Simulation summary

## Ba2BO3I [P-3m1, No. 164]
r²SCAN+U ΔSCF, scaled to measurement results
estimated lowest 4f→5d absorption energy of Ce³⁺: 3.55 eV